First-principles data

- HfSTe, neutral Hf vacancy in a sheet, supercell of 36 atoms at an in-plane biaxial strain of +2.4%, chemical potentials of the pure elements: PET-MAD-S 1.6 (machine-learned potential) defect formation energy 5.39 eV
- trigonal Ge2SbGaTe5 (P3m1), neutral Te vacancy (next to 3 Ga and 3 Ge), 36-atom simulation cell, with respect to the elemental phases: rev-vdW-DF2 defect formation energy 1.24 eV
- tetragonal Al7SrBaGe (P4mm), neutral Al vacancy (site 4 of 5), 30-atom simulation cell, with respect to the elemental phases: MACE-MPA-0 (machine-learned potential) defect formation energy 0.87 eV
- rhombohedral BiSnSbSe4 (R3m), neutral Sn vacancy, 28-atom simulation cell, with respect to the elemental phases: PET-MAD-S 1.6 (machine-learned potential) (remark: doubtful: it includes the strain energy of another functional's geometry) defect formation energy 1.62 eV
- ZrHfS4, neutral S vacancy (next to 2 Hf and 1 Zr) in a sheet, 36-atom simulation cell, with respect to the elemental phases: DFT-PBEsol defect formation energy 3.09 eV
- CrOCl, neutral Cr vacancy in a sheet, 24-atom simulation cell, with respect to the elemental phases: DFT (LDA) defect formation energy 2.35 eV
- orthorhombic Sn3TiO8 (Cmmm), neutral Sn vacancy (site 1 of 2), 24-atom simulation cell, with respect to the elemental phases: MACE-MPA-0 (machine-learned potential) defect formation energy 11.02 eV
- trigonal Mo4S5Se3 (P3m1), neutral Mo vacancy (site 2 of 4), 36-atom simulation cell, with respect to the elemental phases: DFT (LDA) (remark: doubtful: it includes the strain energy of another functional's geometry) defect formation energy 5.33 eV
- rhombohedral HfSrSb2 (R-3m), neutral Sb vacancy, 28-atom simulation cell, with respect to the elemental phases: MACE-MPA-0 (machine-learned potential) defect formation energy 2.65 eV
- rhombohedral TaZrC2 (R-3m), neutral Zr vacancy, 28-atom simulation cell, with respect to the elemental phases: DFT-PBEsol defect formation energy 6.57 eV
- monoclinic SnSc4O8 (C2/m), neutral O vacancy (next to 2 Sc and 1 Sn), 26-atom simulation cell, with respect to the elemental phases: DFT-PBE defect formation energy 3.95 eV
- orthorhombic Ti2TaNbSi4 (Pmmm), neutral Ti vacancy (next to 8 Si and 4 Ta), 32-atom simulation cell, with respect to the elemental phases: SCAN (remark: doubtful: it includes the strain energy of another functional's geometry) defect formation energy 2.51 eV
- orthorhombic Ti2SiGe (Pmmm), neutral Ge vacancy, 32-atom simulation cell, with respect to the elemental phases: DFT-PBE defect formation energy 2.01 eV
- rutile MgF2, neutral H interstitial defect, 24-atom cell, F-rich growth conditions: PBE+D3(BJ) defect formation energy 2.79 eV
- ferroelectric LiTaO3 (R3c), neutral H interstitial, 40-atom cell, from the pure elements: rev-vdW-DF2 (remark: doubtful: it includes the strain energy of another functional's geometry) defect formation energy 1.48 eV
- orthorhombic SnHfGe2O8 (C222), neutral Ge vacancy, 36-atom simulation cell, with respect to the elemental phases: DFT-PBE defect formation energy 10.29 eV
- orthorhombic Mo3WTe8 (Pmm2), neutral Te vacancy (site 2 of 4), 24-atom simulation cell, with respect to the elemental phases: rev-vdW-DF2 defect formation energy 2.89 eV
- monoclinic Cd2Li4SiGeO8 (Pm), neutral Li vacancy (site 1 of 2), 32-atom simulation cell, with respect to the elemental phases: DFT-PBEsol defect formation energy 5.38 eV
- trigonal Sn2GeSi (P3m1), neutral Sn vacancy (next to 1 Ge and 3 Si), 32-atom simulation cell, with respect to the elemental phases: DFT (LDA) defect formation energy 2.73 eV
- chalcopyrite ZnGeP2 (I-42d), neutral Ge vacancy, 32-atom cell, from the pure elements: vdW-DF (remark: doubtful: it includes the strain energy of another functional's geometry) defect formation energy 3.48 eV
- α-Ge3N4, neutral N vacancy (site 3 of 4), 28-atom cell, Ge-rich growth conditions: DFT-PBEsol (remark: doubtful) defect formation energy 2.45 eV
- RbCd4As3 (R-3m), neutral Cd vacancy (3-fold site), 32-atom cell, from the pure elements: PET-OMAD-S (machine-learned potential) defect formation energy 1.87 eV
- tetragonal Nb2SrBaO6 (P4/mmm), neutral O vacancy (site 2 of 3), 30-atom simulation cell, with respect to the elemental phases: DFT-r2SCAN (remark: doubtful: it includes the strain energy of another functional's geometry) defect formation energy 6.11 eV
- Mo3WSe2Te6, neutral W-on-Te antisite defect (site 3 of 6) in a sheet, 24-atom simulation cell, with respect to the elemental phases: rVV10 defect formation energy 3.74 eV